DFT results

rev-vdW-DF2 predicts that the (10-10) surface of PdPtSb2 [P-3m1] (3.6 Å film) (remark: doubtful: it includes the strain energy of another functional's geometry) has a specific surface energy of 0.81 J/m^2.

PBEsol predicts that a (101) slab of Ag<sub>4</sub>Au<sub>5</sub>Ge [#123] (5.7 Å film) has a specific surface energy of 0.95 J/m^2.

HSE06 predicts that the (010) surface of Ca3Ag2Ge4 [C2/m] (6.5 Å film) (remark: doubtful: it includes the strain energy of another functional's geometry) has a specific surface energy of 0.84 J/m^2.

r²SCAN gives the (100) surface of Ni5Ge [C2/m] (14.7 Å film) a specific surface energy of 2.33 J/m^2.

HSE06 gives a (110) slab of CuY<sub>3</sub> [#123] (4.9 Å film) (remark: doubtful: it includes the strain energy of another functional's geometry) a specific surface energy of 0.89 J/m^2.

PBEsol predicts that a (100) slab of Al<sub>2</sub>Ru [#70] (3.5 Å film) has a specific surface energy of 2.38 J/m^2.

HISS predicts that a (110) slab of Fe<sub>2</sub>MnNi<sub>2</sub>Pt [#99] (7.4 Å film) (remark: not the ground state; doubtful: it includes the strain energy of another functional's geometry) has a specific surface energy of 1.53 J/m^2.

r²SCAN gives a (100) slab of PtRh<sub>2</sub> [#139] (5.4 Å film) a specific surface energy of 2.50 J/m^2.

vdW-DF gives a (010) slab of IrNiY<sub>2</sub> [#11] (6.1 Å film) (remark: doubtful: it includes the strain energy of another functional's geometry) a specific surface energy of 1.57 J/m^2.

PBEsol gives a (100) slab of Co<sub>4</sub>Ir<sub>2</sub>Pt [#44] (5.2 Å film) a specific surface energy of 2.85 J/m^2.

HSE06 gives the (110) surface of MoO2 [Fm-3m] (8.7 Å film) (remark: doubtful: two programs disagree under PBEsol) a specific surface energy of 1.73 J/m^2.

r²SCAN gives a (10-10) slab of CrKS<sub>2</sub> [#164] (9.3 Å film) a specific surface energy of 0.51 J/m^2.

r2SCAN+SOC predicts that a (110) slab of MoTa<sub>5</sub> [#123] (4.6 Å film) (remark: doubtful: it includes the strain energy of another functional's geometry) has a specific surface energy of 2.70 J/m^2.

MS-B86bl predicts that a (001) slab of K2NiF4-type CoF<sub>4</sub>K<sub>2</sub> [#139] (19.6 Å film) (remark: doubtful: it includes the strain energy of another functional's geometry) has a specific surface energy of 0.10 J/m^2.

r2SCAN+SOC predicts that the (010) surface of In2GaP2Sb [Cm] (4.2 Å film) (remark: doubtful: it includes the strain energy of another functional's geometry) has a specific surface energy of 0.47 J/m^2.

HSE06 predicts that the (100) surface of PdZrAs2 [P4/nmm] (7.7 Å film) (remark: doubtful: it includes the strain energy of another functional's geometry) has a specific surface energy of 1.35 J/m^2.

r2SCAN+rVV10 predicts that a (110) slab of CaIrO3-type CoF<sub>3</sub>Na (8.5 Å film) (remark: doubtful: it includes the strain energy of another functional's geometry) has a specific surface energy of 0.83 J/m^2.

PET-MAD-S 1.6 (machine-learned potential) gives a (100) slab of Au<sub>4</sub>GaSb<sub>2</sub>Sn [#139] (5.6 Å film) a specific surface energy of 0.43 J/m^2.

HISS gives a (001) slab of LiO [#62] (6.2 Å film) (remark: doubtful: it includes the strain energy of another functional's geometry) a specific surface energy of 0.93 J/m^2.

PBEsol predicts that a (100) slab of Au<sub>2</sub>GeSb [#59] (12.5 Å film) has a specific surface energy of 0.71 J/m^2.

WC predicts that a (110) slab of Co<sub>5</sub>Rh<sub>4</sub> [#139] (10.8 Å film) (remark: doubtful: it includes the strain energy of another functional's geometry) has a specific surface energy of 2.54 J/m^2.

r²SCAN gives a (010) slab of Al<sub>2</sub>Ga<sub>2</sub>NP<sub>3</sub> [#8] (3.7 Å film) a specific surface energy of 0.66 J/m^2.

r²SCAN gives a (100) slab of PdZn<sub>3</sub> [#139] (7.4 Å film) a specific surface energy of 1.41 J/m^2.

HISS predicts that a (100) slab of SSn [#129] (10.4 Å film) (remark: doubtful: it includes the strain energy of another functional's geometry) has a specific surface energy of 0.13 J/m^2.

PBEsol predicts that a (100) slab of F<sub>6</sub>NaPdTl<sub>2</sub> [#139] (5.9 Å film) has a specific surface energy of 0.29 J/m^2.

AM05 gives a (110) slab of CoCuNiTi [#99] (4.2 Å film) (remark: doubtful: it includes the strain energy of another functional's geometry) a specific surface energy of 2.30 J/m^2.

PET-OMAD-S (machine-learned potential) predicts that a (110) slab of CN<sub>4</sub>Ti<sub>5</sub> [#139] (8.4 Å film) has a specific surface energy of 1.48 J/m^2.

HSE06 gives a (11-20) slab of Be<sub>2</sub>HgTe<sub>4</sub>Zn [#156] (8.3 Å film) a specific surface energy of 0.13 J/m^2.

PET-MAD-S 1.6 (machine-learned potential) predicts that the (010) surface of In5N2AsSb2 [Cm] (6.0 Å film) has a specific surface energy of 0.54 J/m^2.

MACE-MPA-0 (machine-learned potential) predicts that a (100) slab of Co<sub>3</sub>Fe<sub>4</sub> [#139] (5.6 Å film) has a specific surface energy of 2.58 J/m^2.

PET-OMat-S (machine-learned potential) gives a (001) slab of Mo<sub>5</sub>Nb<sub>6</sub>Rh [#71] (20.3 Å film) a specific surface energy of 2.69 J/m^2.

r²SCAN predicts that a (11-20) slab of Co<sub>2</sub>NiPd<sub>3</sub> [#156] (5.3 Å film) has a specific surface energy of 1.89 J/m^2.